First-principles data

Crystal & Symmetry & System & Theory & Remark & Result \\
\hline
trigonal SnSi$_{3}$Ge$_{4}$ & #156 & - & AM05 & - & density of states within about 0.4 eV of the Fermi energy 0.064 states/eV per atom \\
orthorhombic TiNbO$_{4}$ & #65 & (0 1 0) slab, t$_{film}$ = 6.7 Å & DFT-LDA & - & mean nearest-neighbour distance 1.893 Å; slab thickness between the outermost nuclei 6.163 Å; minimum atomic pair distance r$_{min}$ 1.837 Å \\
orthorhombic thallium metavanadate & #57 & (0 1 0) slab, t$_{film}$ = 21.9 Å & r²SCAN & - & calculated electronic band gap 3.0 eV \\
Ba6N2BiSb & P-6m2 & - & GGA-PBE & doubtful & static dielectric constant κ 43 \\
Pb5Sb & R32 & - & optB88-vdW & - & density of states within about 0.4 eV of the Fermi energy 0.538 states/eV per atom \\
rhombohedral Be$_{3}$ZnS$_{2}$Te$_{2}$ & #160 & (11$\bar{2}$0) slab, t$_{film}$ = 5.8 Å & HSE & - & ionization potential (IP) 6.2 eV \\
monoclinic Pd$_{3}$Sb$_{4}$ & #12 & - & SevenNet-0 (machine-learned potential) & - & bulk elastic modulus 84 GPa \\
Si2N2O & Cmc21 & (110) surface, 14.1 Å film & GGA-PBEsol & - & surface formation energy 1.9 J m⁻² \\